Calculated properties

Crystal & Space group & System & measured & Functional & EA [eV] \\
\hline
BiSbI$_6$ & - & 2D form & - & PBEsol & 3.92 \\
Al2S3 & R-3c & (10-10) surface, 3.5 Å film & - & r2SCAN & 3.07 \\
monoclinic WMoS$_4$ & No. 12 & 2D form, 2-layer slab & - & PBE+D3(BJ) & 4.09 \\
rhombohedral InGa$_2$Al$_2$As$_5$ (11-20) & No. 160 & 4.1 Å thick & - & PBEsol & 3.74 \\
WMoTeSe$_3$ & - & 2D form & - & PBEsol & 3.64 \\
rhombohedral Li$_2$BiNbO$_6$ (11-20) & No. 148 & 5.1 Å thick & - & vdW-DF-cx & 5.44 \\
wurtzite AlAs (10-10) & No. 186 & 6.9 Å thick & AlAs (F-43m): electron affinity = 3.5 eV (300 K) & r²SCAN+D4 & 3.78 \\
monoclinic WMoS$_2$Se$_2$ & No. 6 & 2D form, 2-layer slab & - & PBE+D3(BJ) & 3.99 \\